First-principles data

Compound; System; Theory; Remark; EB(Hf 4f7/2) (adsorbate-free surface E_vac = 0, calibrated to one experimental line) [eV]
bare monoclinic HfO2(-111); "surface Hf atom (bonded to 6 O, and to O of the adsorbate; 0.8 Å below the adsorbate-free surface's top heavy atom; one of 2 alike) beside reacted hexafluoroacetylacetone (enol) (split into C5HF6O2 (on Hf) and H (on O)), coverage 0.76 per nm²"; HSE06 ΔSCF on r²SCAN+rVV10 geometries; "its lab check passed, but had no case like this; its calibration, in a metal, may not carry over; other products may be lower; less sure for a transition metal in a compound"; 21.40
α-cristobalite SiO2(101) with 4.9 single silanols per nm²; "Hf atom (in Cl2HfO; bonded to O and 2 Cl, and to 2 O of the surface) of the adsorbed product of the step O-HfCl3* + O → O-HfOCl2* + Cl (earlier: HfCl4 binds at O-H and loses Cl as HCl), coverage 0.61 per nm²"; HSE06 ΔSCF on r²SCAN+rVV10 geometries; "its lab check passed, but had no case like this; its calibration, in a metal, may not carry over; the product may have lower forms; less sure, as electrons probably drifted into a level that the hole pulls down; less sure for a transition metal in a compound"; 23.15